DFT results

1. Mo(110), with half a layer of O in threefold hollows (2×1), surface Mo atom (bonded to 2 O, H and 10 Mo; 1.1 Å below the adsorbate-free surface's top heavy atom) beside reacted GeH4 (split into GeH3 (on Mo) and H (on Mo)), coverage 0.89 per nm²: RPBE ΔSCF on r²SCAN+rVV10 geometries (remark: its lab check passed, but had no case like this; other products may be lower) Mo 3d5/2 core-level binding energy relative to E_F (calibrated against one experimental peak) 228.25 eV, ΔE_B(Mo 3d5/2) relative to the substrate line 0.35 eV